trigonal ZrNb₃V₈ (No. 156), tantalum dopant on a vanadium site (Ta_V) (site 2 of 4), site fraction 1/24 | DFT (PBEsol) | energy of substitution: 0.19 eV
rhombohedral Mg₃Zn₄Se₇ (No. 160), arsenic dopant on a selenium site (AsSe) (site 7 of 7), site fraction 1/21 | optB88-vdW (remark: doubtful: it includes the strain energy of another functional's geometry) | energy of substitution: 2.98 eV
Cd2HgSe2Te (Cm), P substituting for Se (site 3 of 4), 1 in 12 | hybrid DFT (HSE06) (remark: doubtful: it includes the strain energy of another functional's geometry) | energy of substitution: 2.26 eV
CaPdF4 (I4/mcm), Sc substituting for Ca, 1 in 4 | mBEEF (remark: doubtful: it includes the strain energy of another functional's geometry) | energy of substitution: 0.09 eV
orthorhombic La₂Ir₄GaSi₃ (No. 21), calcium dopant on a lanthanum site (CaLa), site fraction 1/6 | hybrid DFT (HSE06) | energy of substitution: 0.83 eV
tetragonal InSn₃Te₄ (No. 123), gallium dopant on a tin site (GaSn) (site 1 of 2), site fraction 1/12 | r²SCAN+SOC (remark: doubtful: it includes the strain energy of another functional's geometry) | energy of substitution: 0.07 eV
orthorhombic IrGaAl₄ (No. 70), iron dopant on an iridium site (FeIr), site fraction 1/4 | N12 | energy of substitution: 1.78 eV
tetragonal La₁₂InSn₃ (No. 123), gallium dopant on a tin site (GaSn) (site 1 of 2), site fraction 1/6 | DFT (PBEsol) | energy of substitution: 0.97 eV
β-Y2Si2O7 (C2/m), Mn substituting for Y, 1 in 6 | r²SCAN+rVV10 | energy of substitution: 5.75 eV
rhombohedral LiCa₃SbO₆ (No. 167), sodium dopant on a calcium site (NaCa), site fraction 1/12 | DFT (PBEsol) | energy of substitution: 4.77 eV
cubic antiperovskite Sr₃SnO, germanium dopant on a tin site (GeSn), site fraction 1/7 | hybrid DFT (HSE06) (remark: doubtful: it includes the strain energy of another functional's geometry) | energy of substitution: 0.61 eV
Zr2TiC3 (I4/mmm), V substituting for Ti, 1 in 5 | MACE-MPA-0 (machine-learned potential) | energy of substitution: 1.22 eV
YB6 (Pm-3m), C substituting for B, 1 in 24 | hybrid DFT (HSE06) | energy of substitution: 1.49 eV
orthorhombic In₂GaBAs₄ (No. 25), carbon dopant on an arsenic site (CAs) (next to 2 B), site fraction 1/16 | MACE-MPA-0 (machine-learned potential) | energy of substitution: 1.29 eV
orthorhombic ordered Hf₁.₅Zr₀.₅Co (No. 26), gold dopant on a cobalt site (AuCo) (next to 5 Hf and 2 Zr), site fraction 1/8 | hybrid DFT (HSE06) (remark: doubtful: it includes the strain energy of another functional's geometry) | energy of substitution: -0.71 eV
trigonal WVS₃Se (No. 156), antimony dopant on a sulfur site (Sb_S) (site 1 of 6), site fraction 1/18 | BEEF-vdW | energy of substitution: 2.62 eV